We ran RPBE ΔSCF on r²SCAN+rVV10 geometries on a surface Mo atom (bonded to H and 10 Mo, and to Si of the adsorbate; level with the adsorbate-free surface's top heavy atom; one of 2 alike) beside intact adsorbed SiH3(NEt2) on adsorbate-free Mo(110) (adsorbed at an areal density of 0.89/nm²) (remark: its lab check passed, but had no case like this; at best metastable, as a reacted form is lower) and found that its Mo 3d5/2 BE (vs. E_F, one-point calibration to experiment) is 227.64 eV and its binding energy offset of the molybdenum 3d5/2 photoemission peak from the substrate's own peak is -0.26 eV.